At the PBE0-D3(BJ)//ωB97X-D3(BJ) level, the gas-phase dissociative ionization e⁻ + CuCl(PMe3) → Cu(PMe3)⁺ + Cl + 2 e⁻ (remark: not checked against measurements) shows an E_th (thermochemical, 0 K) of 10.20 eV.
According to r2SCAN-D4//ωB97X-D3(BJ), the gas-phase dissociative ionization e⁻ + HfCl3I → HfCl2I⁺ + Cl + 2 e⁻ (remark: not checked against measurements) has an E_th (thermochemical, 0 K) of 12.84 eV.
According to r2SCAN-D4//ωB97X-D3(BJ), the gas-phase dissociative electron attachment e⁻ + OMCTS → C7H21O4Si4 (SMILES C[Si]1O[Si](C)(C)O[Si](C)(C)O[Si](C)(C)O1) + CH3⁻ (parent molecule: octamethylcyclotetrasiloxane) (remark: not checked against measurements) has an E_th (thermochemical, 0 K) of 3.91 eV.
According to PBE0-D3(BJ)//ωB97X-D3(BJ), electron ionization of gaseous RuH(CO)2 with neutral loss of RuH(CO) to leave CO⁺ and 2 free electrons (remark: not checked against measurements) has an E_th (thermochemical, 0 K) of 15.76 eV.
According to B2GP-PLYP-D3(BJ)//ωB97X-D3(BJ), the gas-phase dissociative ionization e⁻ + Ta(iPr)Cl4 → TaCl4 + iPr⁺ + 2 e⁻ (remark: not checked against measurements) has an E_th (thermochemical, 0 K) of 9.56 eV.
According to r2SCAN-D4//ωB97X-D3(BJ), the gas-phase dissociative ionization e⁻ + MoH2Cl2 → MoH2Cl + Cl⁺ + 2 e⁻ (remark: not checked against measurements) has an E_th (thermochemical, 0 K) of 17.13 eV.
According to B2GP-PLYP-D3(BJ)//ωB97X-D3(BJ), the gas-phase dissociative electron attachment e⁻ + AlMe(vinyl) → AlMe + C2H3⁻ (remark: not checked against measurements) has an E_th (thermochemical, 0 K) of 1.68 eV.
At the B2GP-PLYP-D3(BJ)//ωB97X-D3(BJ) level, the gas-phase dissociative ionization e⁻ + Rh(dmae) → Rh⁺ + dmae + 2 e⁻ (dmae: 2-dimethylaminoethoxo) (remark: not checked against measurements; a ground state's spin is unsure; an atom's spin-orbit lowering may be too small) shows an E_th (thermochemical, 0 K) of 10.75 eV.
At the B2GP-PLYP-D3(BJ)//ωB97X-D3(BJ) level, Zn(GeH3)⁺ formation from gas-phase Zn(GeH3)Cl (e⁻ + Zn(GeH3)Cl → Zn(GeH3)⁺ + Cl + 2e⁻) (remark: not checked against measurements) shows an E_th (thermochemical, 0 K) of 11.27 eV.
At the CCSD(T)//ωB97X-D3(BJ) level, the Zn⁺ + O2CH⁻ ion-pair channel in electron collisions with gas-phase Zn(O2CH) (remark: not checked against measurements) shows an E_th (thermochemical, 0 K) of 8.17 eV.
According to ωB97M-V//ωB97X-D3(BJ), the gas-phase dissociative ionization e⁻ + SiCl2(CO) → SiCl(CO) + Cl⁺ + 2 e⁻ (remark: not checked against measurements) has an E_th (thermochemical, 0 K) of 16.92 eV.
At the ωB97M-V//ωB97X-D3(BJ) level, the gas-phase dissociative electron attachment e⁻ + ScCl3(OMe2) → ScCl3⁻ + Me2O (remark: not checked against measurements) shows an E_th (thermochemical, 0 K) of -0.43 eV.
At the PBE0-D3(BJ)//ωB97X-D3(BJ) level, the electron-induced ion-pair dissociation of gaseous ScCl3(CO) into CO⁺ and ScCl3⁻ (remark: not checked against measurements) shows an E_th (thermochemical, 0 K) of 12.81 eV.
At the PBE0-D3(BJ)//ωB97X-D3(BJ) level, dissociative electron attachment to gas-phase In(O2CH)2 forming O2CH⁻ and In(O2CH) (remark: not checked against measurements) shows an E_th (thermochemical, 0 K) of -1.26 eV.
At the PBE0-D3(BJ)//ωB97X-D3(BJ) level, the gas-phase dissociative ionization e⁻ + Ga(acac)2 → Ga(acac) + acac⁺ (rearranged) + 2 e⁻ (acac: acetylacetonato) (remark: not checked against measurements) shows an E_th (thermochemical, 0 K) of 10.36 eV.
At the B2GP-PLYP-D3(BJ)//ωB97X-D3(BJ) level, the gas-phase dissociative electron attachment e⁻ + Ga(SiH3) → Ga + SiH3⁻ (remark: not checked against measurements) shows an E_th (thermochemical, 0 K) of 1.02 eV.